TASK predicts that interstitial O near the a-Al₂O₃/a-InGaZnO₄ interface (d = 1.5 Å from interface 1 into a-InGaZnO₄, bonding: 1 O (q = +2), 1 Al + 1 Ga (q = -2)) (remark: one site in one model; includes a wider rearrangement of the stack; not converged with the cell's size; the same calculation in HSE06 missed its lab check) has an effective Hubbard correlation energy U of the defect at charge +1 of 0.59 eV.
r²SCAN+rVV10//rev-vdW-DF2 predicts that the elementary step CNC(CH₂)NC* → CH₂CNC* + CN* on Ru(0001) at an N precoverage of 3.9 nm⁻² (lateral cell area: 1.02 nm²) (remark: not checked against measurements; the layer rearranges into a higher form than its reference, and a lower one may exist; the search may have missed a lower arrangement of the layer) has a reaction energy for separately adsorbed reactants and products of 0.14 eV.